DFT results

We ran HSE06 ΔSCF on r²SCAN+rVV10 geometries on a surface O atom (bonded to H and Zn, and to Hf of the adsorbate; accepting an H bond from O; 0.1 Å above the adsorbate-free surface's top heavy atom) beside the adsorbed product of the step O-H* + Hf(NMe2)4 → O-Hf(NMe2)3* + HNMe2 on hydroxylated wurtzite ZnO(10-10) with 3.0 on-top OH, 3.0 μ-OH and 3.0 H2O per square nanometre (areal coverage of 0.75 per square nanometer) (remark: its lab check passed, but had no case like this; the product may have lower forms) and found that its core-level O 1s binding energy (from the vacuum level of the adsorbate-free surface, calibrated to one measured line) is 536.70 eV and its core-level O 1s binding-energy shift (relative to the substrate's own line) is 1.75 eV.

When a surface O atom (bonded to 2 Zr; accepting an H bond from N; 0.4 Å below the adsorbate-free surface's top heavy atom) beside reacted Ta(NMe2)5 (turned into C10H31N5Ta (with H from the slab, on O)) on hydroxylated monoclinic ZrO2(-111), with 4.5 bridging OH per nm² (coverage 0.75 per nm²) is calculated with HSE06 ΔSCF on r²SCAN+rVV10 geometries (remark: its lab check passed, but had no case like this; other products may be lower), the core-level O 1s binding energy (from the vacuum level of the adsorbate-free surface, calibrated to one measured line) is 533.56 eV and the core-level O 1s binding-energy shift (relative to the substrate's own line) is -1.08 eV.

When an O atom (bonded to C and Ti, and to Ir of the surface; one of 3 alike) of intact adsorbed Ti(OMe)4 on uncovered (111) face of iridium (areal coverage of 0.98 per square nanometer) is calculated with RPBE ΔSCF on r²SCAN+rVV10 geometries (remark: its lab check passed, but had no case like this), the core-level O 1s binding energy (from the Fermi level, calibrated to one measured line) is 530.92 eV.

When a surface O atom (bonded to H and Hf, and to Si of the adsorbate; 0.2 Å above the adsorbate-free surface's top heavy atom) beside intact adsorbed SiF2 on hydroxylated monoclinic HfO2 (-111) facet with 2.3 terminal OH and 2.3 μ-OH groups per nm² (areal coverage of 0.76 per square nanometer) is calculated with r²SCAN ΔSCF on r²SCAN+rVV10 geometries (remark: its lab check passed, but had no case like this), the core-level O 1s binding energy (from the vacuum level of the adsorbate-free surface, calibrated to one measured line) is 538.25 eV, the core-level O 1s binding-energy shift (relative to the substrate's own line) is 3.04 eV, the initial-state part of the O 1s shift (relative to the substrate's own line) is 1.64 eV and the final-state (screening) part of the O 1s shift (relative to the substrate's own line) is 1.40 eV.

We ran r²SCAN ΔSCF on r²SCAN+rVV10 geometries on an O atom (bonded to C and Al; accepting an H bond from O; one of 3 alike) of intact adsorbed Al(OiPr)3 on hydroxylated α-Al2O3(0001), with 15.3 bridging OH per nm² (coverage 0.73 per nm²) (remark: its lab check passed, but had no case like this) and found that its core-level O 1s binding energy (from the vacuum level of the adsorbate-free surface, calibrated to one measured line) is 535.58 eV, its core-level O 1s binding-energy shift (relative to the substrate's own line) is 1.34 eV, its initial-state part of the O 1s shift (relative to the substrate's own line) is 0.96 eV and its final-state (screening) part of the O 1s shift (relative to the substrate's own line) is 0.38 eV.

We ran HSE06 ΔSCF on the mean line of the regular O atoms inside the amorphous SiO2 in a stack of SiO2 on 3C-SiC(001) (remark: one small model of the interface) and found that its core-level O 1s binding energy (from the valence band maximum of 3C-SiC, calibrated to one measured line) is 530.69 eV.

When a surface O atom (bonded to Si, and to W of the adsorbate; 0.3 Å below the adsorbate-free surface's top heavy atom) beside the adsorbed product of the step O-WCl4* + H2S → O-WCl3(SH)* + HCl (earlier: WCl5 binds at O-H and loses Cl as HCl) on α-cristobalite SiO2 (101) with silanol number αOH = 4.9 nm⁻² (single silanols) (areal coverage of 0.61 per square nanometer) is calculated with r²SCAN ΔSCF on r²SCAN+rVV10 geometries (remark: its lab check passed, but had no case like this; the product may have lower forms), the core-level O 1s binding energy (from the vacuum level of the adsorbate-free surface, calibrated to one measured line) is 538.39 eV, the core-level O 1s binding-energy shift (relative to the substrate's own line) is 0.42 eV, the initial-state part of the O 1s shift (relative to the substrate's own line) is 1.56 eV and the final-state (screening) part of the O 1s shift (relative to the substrate's own line) is -1.14 eV.

We ran r²SCAN ΔSCF on r²SCAN+rVV10 geometries on a surface O atom (bonded to 4 La; 1.1 Å below the adsorbate-free surface's top heavy atom) beside reacted EtSH (split into C2H5S (on La) and H (on O)) on clean hexagonal La2O3(0001) (areal coverage of 0.83 per square nanometer) (remark: its lab check passed, but had no case like this; other products may be lower; a little less sure, as it converged slowly) and found that its core-level O 1s binding energy (from the vacuum level of the adsorbate-free surface, calibrated to one measured line) is 532.83 eV.

We ran HSE06 ΔSCF on r²SCAN+rVV10 geometries on an O atom (in OH; bonded to H, and to Si of the surface; donating an H bond to N; one of 2 alike) of reacted H2O2 (split into 2 × OH (on Si)) on bare β-Si3N4(0001) (coverage 0.67 per nm²) (remark: its lab check passed, but had no case like this; the surface is metastable, as it has a lower form; other products may be lower) and found that its core-level O 1s binding energy (from the vacuum level of the adsorbate-free surface, calibrated to one measured line) is 536.83 eV.

We ran RPBE ΔSCF on r²SCAN+rVV10 geometries on an O atom (in C3H7O; bonded to C, and to 3 Ti of the surface) of reacted iPrOH (split into C3H7O (on Ti) and H (on Ti)) on uncovered (0001) face of titanium (areal coverage of 0.84 per square nanometer) (remark: its lab check passed, but had no case like this; other products may be lower) and found that its core-level O 1s binding energy (from the Fermi level, calibrated to one measured line) is 532.18 eV.

We ran LAK ΔSCF on r²SCAN geometries on an O atom (bonded to 3 Al at 1.76 to 1.94 Å; 2.7 Å from the defect's centre; 3.6 Å into the amorphous Al2O3 from the electrode's outer plane) at interstitial Cl (2.2 Å into the amorphous Al2O3 from the electrode's outer plane) in a stack of amorphous Al2O3 capacitor with Mo(110) electrodes and 6.2 excess O atoms per nm² (remark: atoms' shifts narrowly missed their lab check; one small model of the interface; the stack has a lower, rebuilt form; includes a wider rearrangement of the stack; the oxide's binding energies are probably too high) and found that its core-level O 1s binding energy (from the Fermi level, calibrated to one measured line) is 531.37 eV.

When a surface O atom (bonded to 3 In, and to Hf of the adsorbate; 0.3 Å below the adsorbate-free surface's top heavy atom) beside intact adsorbed Hf(NEtMe)4 on In2O3(111) (bixbyite, clean surface) (areal coverage of 0.56 per square nanometer) is calculated with HSE06 ΔSCF on r²SCAN+rVV10 geometries (remark: its lab check passed, but had no case like this), the core-level O 1s binding energy (from the vacuum level of the adsorbate-free surface, calibrated to one measured line) is 535.09 eV and the core-level O 1s binding-energy shift (relative to the substrate's own line) is 0.19 eV.

When a surface O atom (bonded to 3 Mo, and to Ti of the adsorbate; 0.1 Å above the adsorbate-free surface's top heavy atom; one of 2 alike) beside intact adsorbed Ti(NMe2)4 on p(2×1)-O/Mo(110) (0.5 ML, threefold hollow) (areal coverage of 0.89 per square nanometer) is calculated with r²SCAN ΔSCF on r²SCAN+rVV10 geometries (remark: its lab check passed, but had no case like this; at best metastable, as a reacted form is lower), the core-level O 1s binding energy (from the Fermi level, calibrated to one measured line) is 530.38 eV.

When an O atom (in C5O5W; bonded to C; O-C 1.14 Å) of reacted W(CO)6 (split into C5O5W (on Pd) and CO (on Pd)) on uncovered (111) face of palladium (areal coverage of 0.95 per square nanometer) is calculated with PBEsol ΔSCF on r²SCAN+rVV10 geometries (remark: its lab check passed, but had no case like this; other products may be lower; a charge-transfer final state, so the main line may lie higher), the core-level O 1s binding energy (from the Fermi level, calibrated to one measured line) is 532.44 eV.

When a surface O atom (bonded to 2 Ga, and to Si of the adsorbate; 0.1 Å above the adsorbate-free surface's top heavy atom; O-Ga 1.87 to 2.11 Å, O-adsorbate Si 1.64 Å) beside reacted SiH(NMe2)3 (split into C4H12N2Si (on Ga and O), H (on Ga) and C2H6N (on Ga)) on clean β-Ga2O3(010) surface (areal coverage of 0.73 per square nanometer) is calculated with r²SCAN ΔSCF on r²SCAN+rVV10 geometries (remark: its lab check passed, but had no case like this; the surface is metastable, as it has a lower form; other products may be lower), the core-level O 1s binding energy (from the vacuum level of the adsorbate-free surface, calibrated to one measured line) is 537.78 eV, the core-level O 1s binding-energy shift (relative to the substrate's own line) is 1.44 eV, the initial-state part of the O 1s shift (relative to the substrate's own line) is 1.14 eV and the final-state (screening) part of the O 1s shift (relative to the substrate's own line) is 0.30 eV.

We ran PBEsol ΔSCF on r²SCAN geometries on an O atom (bonded to 3 Hf at 2.00 to 2.15 Å; 2.8 Å from the defect's centre; 3.1 Å into the amorphous HfO2 from the electrode's outer plane) at interstitial N (0.9 Å outside the electrode's outer plane) in a stack of pair of Pt(111) electrodes separated by amorphous HfO2 (remark: atoms' shifts narrowly missed their lab check; one small model of the interface; the stack has a lower, rebuilt form; the oxide's binding energies are probably too high) and found that its core-level O 1s binding energy (from the Fermi level, calibrated to one measured line) is 529.52 eV.

We ran r²SCAN ΔSCF on r²SCAN+rVV10 geometries on a surface O atom (bonded to H and Sn, and to Ga of the adsorbate; donating an H bond to O; 0.1 Å above the adsorbate-free surface's top heavy atom) beside the adsorbed product of the step O-H* + GaMe3 → O-GaMe2* + CH4 on hydroxylated rutile-phase SnO2(110) with 4.7 on-top OH and 4.7 bridging OH per square nanometre (areal coverage of 0.78 per square nanometer) (remark: its lab check passed, but had no case like this; the product may have lower forms) and found that its core-level O 1s binding energy (from the vacuum level of the adsorbate-free surface, calibrated to one measured line) is 537.27 eV, its core-level O 1s binding-energy shift (relative to the substrate's own line) is 1.26 eV, its initial-state part of the O 1s shift (relative to the substrate's own line) is 0.30 eV and its final-state (screening) part of the O 1s shift (relative to the substrate's own line) is 0.96 eV.

We ran PBEsol ΔSCF on r²SCAN+rVV10 geometries on an O atom (bonded to H and C, and to Ti of the surface; donating an H bond to F) of intact adsorbed MeOH on fluorinated rutile TiO2(110), with 5.2 terminal F and 5.2 bridging F per nm² (coverage 0.87 per nm²) (remark: its lab check passed, but had no case like this; one of several forms of this termination; the surface is metastable, as it has a lower form) and found that its core-level O 1s binding energy (from the vacuum level of the adsorbate-free surface, calibrated to one measured line) is 539.60 eV and its core-level O 1s binding-energy shift (relative to the substrate's own line) is 2.55 eV.

We ran HSE06 ΔSCF on r²SCAN+rVV10 geometries on a surface O atom (bonded to H and In, and to Sn of the adsorbate; donating an H bond to O; 0.2 Å above the adsorbate-free surface's top heavy atom) beside the adsorbed product of the step O-Sn(OMe)3* + H2O → O-Sn(OH)(OMe)2* + MeOH (earlier: Sn(OMe)4 monomer binds at O-H and loses OMe as MeOH) on amorphous InGaZnO4 surface with OH at an areal density of 6.9 nm⁻² (areal coverage of 0.86 per square nanometer) (remark: its lab check passed, but had no case like this; one small patch, and a learned potential made the glass; the surface is metastable, as it has a lower form; the product may have lower forms) and found that its core-level O 1s binding energy (from the vacuum level of the adsorbate-free surface, calibrated to one measured line) is 536.12 eV and its core-level O 1s binding-energy shift (relative to the substrate's own line) is 1.59 eV.

When an O atom (bonded to C; accepting an H bond from O) of intact adsorbed hexafluoroacetylacetone (enol) on clean MgO(100) (areal coverage of 0.71 per square nanometer) is calculated with PBEsol ΔSCF on r²SCAN+rVV10 geometries (remark: its lab check passed, but had no case like this; at best metastable, as a reacted form is lower; a bond of the surface opens), the core-level O 1s binding energy (from the vacuum level of the adsorbate-free surface, calibrated to one measured line) is 535.76 eV and the core-level O 1s binding-energy shift (relative to the substrate's own line) is 1.72 eV.

When an O atom (bonded to 2 W at 2.14 to 2.15 Å and 2 Hf at 2.26 to 2.40 Å; 3.1 Å from the defect's centre; 1.5 Å into the amorphous HfO2 from the electrode's outer plane) at N on O's site (1.3 Å outside the electrode's outer plane) in a stack of amorphous HfO2 capacitor with W(110) electrodes and 6.2 excess O atoms per nm² is calculated with LAK ΔSCF on r²SCAN geometries (remark: atoms' shifts narrowly missed their lab check; one small model of the interface; the stack has a lower, rebuilt form; the oxide's binding energies are probably too high), the core-level O 1s binding energy (from the Fermi level, calibrated to one measured line) is 530.82 eV.

We ran r²SCAN ΔSCF on r²SCAN+rVV10 geometries on an O atom (bonded to H, and to 4 Cu of the surface) of intact adsorbed OH on uncovered (100) face of copper (areal coverage of 0.99 per square nanometer) and found that its core-level O 1s binding energy (from the Fermi level, calibrated to one measured line) is 531.40 eV.

When an O atom (bonded to N, and to Ga of the surface) of intact adsorbed N2O on clean GaN(10-10) (areal coverage of 1.01 per square nanometer) is calculated with PBEsol ΔSCF on r²SCAN+rVV10 geometries (remark: its lab check passed, but had no case like this), the core-level O 1s binding energy (from the vacuum level of the adsorbate-free surface, calibrated to one measured line) is 536.57 eV.